First-principles data

- product complex of the gas-phase protolysis MnCp2 + HCOOH → Mn(HCOO)Cp + CpH, sextet: ωB97X-D3(BJ) Mn-C internuclear distance for the bond broken in going from reactants to products 2.67 Å, Mn-C Mayer bond order (bond broken by the reaction) 0.30, H-O internuclear distance for the bond broken in going from reactants to products 2.58 Å, H-O Mayer bond order (bond broken by the reaction) 0.00, separation of the manganese and oxygen atoms between which the reaction forms a bond 2.17 Å, Mn–O Mayer BO (bond made in the reaction) 0.84
- a-InZnO (In:Zn = 5:1), O atom (bonded to 3 In; 3.91 Å from the defect) (the higher in coupling of 2 such) at interstitial H (charge -1; as a hydroxyl; nearest metals In at 2.5 Å, In at 2.6 Å, In at 2.6 Å, In at 2.8 Å and In at 2.9 Å): HSE06 on r2SCAN geometries (remark: such values missed their lab check; a learned potential made the glass; it may ionize in a larger cell; metals trap two of the electrons, and in HSE06 such forms are almost never as stable as charge +1) oxygen-17 quadrupolar coupling C_Q 5.80 MHz